| Formula | Space group | Case | Method | Result |
|---|---|---|---|---|
| Ge2SiC | Pmm2, no. 25 | uniaxially strained by +2% along [010] | WC | wavenumber of the lowest-lying optical phonon at the Brillouin zone centre (negative if imaginary) 130.2 cm⁻¹ |
| HfMo3N4 | P-3m1, no. 164 | - | SevenNet-0 (machine-learned potential) | elastic tensor component C44 108.5 GPa; νH 0.349; longitudinal wave speed cL in a polycrystal 7.081 km/s; polycrystalline shear wave velocity 3.413 km/s; Debye temperature from elastic constants 520.3 K |
| Ga2NAs | Cm | - | DFT-r2SCAN | mean atomic volume 16.5 Å³ per atom |
| HfZrN2 | P3m1, no. 156 | under an applied pressure of 12 GPa | DFT-r2SCAN | theoretical E_gap 0.00 eV |